| Crystal | Space group | Method | Compression modulus [GPa] |
|---|---|---|---|
| ZnNi2Y3 | P4/mmm, tetragonal | PBEsol | 83 |
| Zn2Sr4N2AsP | Pm, monoclinic | PET-OMAD-S (machine-learned potential) | 55 |
| AgSc6Te2 | P-62m, hexagonal | PET-OMat-S (machine-learned potential) | 70 |
| Mg3Si2 | P43212 | PBEsol | 59 |
| HfSrP2 | R3m, rhombohedral | PET-MAD-S 1.6 (machine-learned potential) | 80 |
| Al2Ag2Co | I4mm, tetragonal | PET-OMat-S (machine-learned potential) | 107 |
| In2AlMnBa | P4/mmm, tetragonal | r2SCAN | 64 |
| ordered VMo0.5W0.5O5 | P-4, tetragonal | PET-OMat-S (machine-learned potential) | 38 |
| RuTa11 | Immm, orthorhombic | PBEsol | 217 |
| ordered Mo3Sb0.5As0.5 | Pm-3, cubic | r2SCAN | 240 |
| Hg2CdTe3 | Cmc21, orthorhombic | PET-OMAD-S (machine-learned potential) | 39 |
| Pd8Si2P | C2/m, monoclinic | PBEsol | 195 |
| Ag2CuFr3Sb2 | C2/m, monoclinic | PBEsol | 18 |
| RhNaRb2Br6 | P-3m1, trigonal | PET-MAD-S 1.6 (machine-learned potential) | 11 |
| AlIrO4 | Cmmm, orthorhombic | MACE-MPA-0 (machine-learned potential) | 173 |
| K2RbFrBr4 | P2/m, monoclinic | PBEsol | 14 |